Calculated properties

| crystal | space group | case | theory | result |
|---|---|---|---|---|
| CoPdSb2 | P-3m1, trigonal | double counting: fixed, bands: r2scan, kelvin: 600 | r2SCAN+DMFT at 600 K with a fixed double counting | magnetic ions' share of the states at the poorer edge of the gap by DMFT, taken as 0 if there is no gap or a wide band sets it 0.00 % |
| BaMnTaO5 | P4/mmm, tetragonal | - | r2SCAN+U | density 5.76 g/cm³; energy above competing phases 261 meV/atom |
| CuZr2N3 | R-3m, rhombohedral | - | a learned potential, Reuss's bound at 300 K, on a structure that the potential relaxed and DFT didn't | Reuss bulk modulus at 300 K by a learned potential 196.2 GPa |
| LiCuTe | P4/nmm | - | r2SCAN+rVV10 | volume 20 Å³ per atom |